DFT results

[r²SCAN] Cd1 Eu1 Sn1 [P6_3mc]: real part of the dielectric function at 633 nm = 22, imaginary part of the dielectric constant at a wavelength of 633 nm = 32
[r²SCAN] Cu1 Pt4 Sb3 Sr2 [P-4m2]: real part of the dielectric function at 633 nm = -2.6, imaginary part of the dielectric constant at a wavelength of 633 nm = 14
[r²SCAN] Ce1 Sc1 Si1 [I4/mmm]: real part of the dielectric function at 633 nm = 3.0, imaginary part of the dielectric constant at a wavelength of 633 nm = 18
[r²SCAN+rVV10] BaCuSe2 [P4/nmm]: real part of the dielectric function at 633 nm = 2.1, imaginary part of the dielectric constant at a wavelength of 633 nm = 2.0
[r²SCAN] Ge2 Ni9 W1 [P4/mmm]: real part of the dielectric function at 633 nm = -9.0, imaginary part of the dielectric constant at a wavelength of 633 nm = 29
[r²SCAN] Rh2PdSn4 [C2/m]: real part of the dielectric function at 633 nm = -3.0, imaginary part of the dielectric constant at a wavelength of 633 nm = 20
[r²SCAN] Ga1 Hf4 Ni1 [I422]: real part of the dielectric function at 633 nm = -7.2, imaginary part of the dielectric constant at a wavelength of 633 nm = 14
[r²SCAN] LaMgNiZn2 [Imm2]: real part of the dielectric function at 633 nm = -5.4, imaginary part of the dielectric constant at a wavelength of 633 nm = 18
[r²SCAN] S4 Sn1 Ti2 [C2/m]: real part of the dielectric function at 633 nm = 4.3, imaginary part of the dielectric constant at a wavelength of 633 nm = 10
[r²SCAN] Cu4Au3Ga [Immm]: real part of the dielectric function at 633 nm = -12, imaginary part of the dielectric constant at a wavelength of 633 nm = 8.6
[r²SCAN] Co1 In1 Sn1 [F-43m]: real part of the dielectric function at 633 nm = -1.6, imaginary part of the dielectric constant at a wavelength of 633 nm = 18
[r²SCAN] Ba1 Ge2 Ni2 [C2/m]: real part of the dielectric function at 633 nm = -3.2, imaginary part of the dielectric constant at a wavelength of 633 nm = 14
[r²SCAN] Sc1 Y4 [I4/mmm]: real part of the dielectric function at 633 nm = -0.99, imaginary part of the dielectric constant at a wavelength of 633 nm = 15
[r²SCAN] Ag1 C1 La2 Ni1 [P4/mmm]: real part of the dielectric function at 633 nm = -0.02, imaginary part of the dielectric constant at a wavelength of 633 nm = 13
[r²SCAN] ZrPdCuAl [P-6m2]: real part of the dielectric function at 633 nm = 6.7, imaginary part of the dielectric constant at a wavelength of 633 nm = 18
[r²SCAN] Fe1 N4 Ti6 [Cmcm]: real part of the dielectric function at 633 nm = -1.3, imaginary part of the dielectric constant at a wavelength of 633 nm = 21